Q: What does DFT-r2SCAN give for Na2BaO (space group I4/mmm)?
A: The net magnetization is 0.00 μB/atom.